Within r²SCAN+rVV10, the (111) surface of Ca2Rh6B (Fm-3m) (14.0 Å film) is found to have a work function of 3.97 eV.
Within GAM, a neutral Hf vacancy defect (site 2 of 4) in a sheet of Hf4ZrSTe9 (supercell of 30 atoms) (remark: doubtful) is found to have a work function of 4.77 eV.
The (11-20) surface of Pt2NiSi4 (R-3m, rhombohedral) (9.4 Å slab) was studied in HSE12s, where its work function equals 4.98 eV.
The (110) surface of WIr2Al (P4/mmm) (6.0 Å film) was studied in GGA-PBEsol, where its work function equals 4.94 eV.
The (11-20) surface of Pt2CuIn4 (R-3m) (8.6 Å film) was studied in HSE06, where its work function equals 4.30 eV.
A (110) slab of TiNb (about 10 Å thick, with aluminum in place of the outermost niobium) was studied in HSE06, where its work function equals 4.14 eV.
Within vdW-DF2, the (101) surface of Y3AgZn2 (P4/mmm) (10.1 Å film) is found to have a work function of 3.69 eV.
Within LDA, the (100) surface of La3Cu2Sn2 (Immm) (8.8 Å film) (remark: doubtful) is found to have a work function of 3.08 eV.
The (0 1 0) surface of CuClI (P-1, triclinic) (11.7 Å slab) was studied in r²SCAN, where its work function equals 6.50 eV.
Within HSE06, the (11-20) surface of Hf2ZrC2N (P3m1, trigonal) (9.8 Å slab) is found to have a work function of 3.14 eV.
Within vdW-DF-C09, a (110) slab of La3PdZn (≈10-Å-thick layer, indices in the ordered crystal's lattice basis) is found to have a work function of 2.24 eV.
The (1 1 0) surface of Rh2ZnGe (P4/mmm, tetragonal) (4.2 Å slab) was studied in r²SCAN, where its work function equals 4.75 eV.